Calculated properties

Crystal; Space group; System; experimental value; Method; Remark; Result
rhombohedral Sr₂CoGe; R3m; -; -; GGA-PBEsol; -; formation energy -0.27 eV/atom
chalcopyrite CdSiAs₂; -; -; formation enthalpy = -74.5 kJ/mol, or -0.193 eV/atom; GGA-PBEsol; -; formation energy -0.09 eV/atom
cubic TmPtSb; F4̄3m; -; -; HSE12; doubtful: the run may have ended in a false, metastable or unconverged electronic or spin state; calculated band gap 0.00 eV
monoclinic Ge₂STe; Pm; -; -; r2SCAN+rVV10; doubtful; refractive index at 589 nm 4.480
orthorhombic VW₃; Immm; -; -; SevenNet-0 (machine-learned potential); -; volume 15.6 Å³/atom
monoclinic HfZrTiRuN₄; P2/m; superlattice with a 1 + 1 repeat; -; PET-MAD-S 1.6 (machine-learned potential); -; elastic Debye temperature 554.8 K
monoclinic BaSrCa₄SeTe₅; Cm; superlattice with a 1 + 1 repeat; -; GGA-PBEsol; -; volume 32.7 Å³/atom
Cu3Sn; I4/mmm; -; -; PBEsol+SOC; -; density of states within about 0.4 eV of the Fermi level 0.259 states/eV per atom
hexagonal Nb₂SiC; P6₃/mmc; -; -; r²SCAN; -; "lattice constant a 3.227 Å; lattice constant c 12.33 Å; density 6.745 g/cm³; mean distance to the nearest neighbour 2.324 Å; mean distance from C to its 6 nearest neighbours 2.215 Å"
SrCdBiH; P4/nmm; -; -; GGA-PBEsol; -; formation energy -0.49 eV/atom
tetragonal GdYIn₂Al₄; P4/mmm; superlattice with a 1 + 1 repeat; -; optB88-vdW+U; -; "density of states within about 0.4 eV of the Fermi level 0.374 states/eV per atom; spin polarisation near the Fermi level -3.81 %; largest spin moment on one atom 6.920 μB"
BaLi2O2; I41/amd; -; -; rigid-ion Morse (force field); -; "shear modulus (Hill average) 19.65 GPa; Young's modulus (Hill average) 52.00 GPa; elastic constant C11 88.69 GPa; elastic constant C12 7.18 GPa; elastic constant C13 35.03 GPa; elastic constant C33 134.0 GPa"
tetragonal Nb₆GeSb; P4̄m2; superlattice with a 2 + 2 repeat; -; MS-B86bl; -; volume 17.6 Å³/atom
hexagonal Co₁₀CuPd; P6̄m2; superlattice with a 2 + 2 repeat; -; GGA-PBEsol; -; "density 9.684 g/cm³; mean distance to the nearest neighbour 2.425 Å; lattice constant a 2.497 Å; lattice constant c 48.23 Å; mean distance from Cu to its 12 nearest neighbours 2.510 Å; mean distance from Pd to its 12 nearest neighbours 2.566 Å"
hexagonal HfNbCS; P6̄m2; -; -; r2SCAN+rVV10; -; density of states within about 0.4 eV of the Fermi level 0.325 states/eV per atom
orthorhombic Cu₂Sn; Pnma; -; -; MS-B86bl; doubtful: it includes the strain energy of another functional's geometry; formation energy 0.06 eV/atom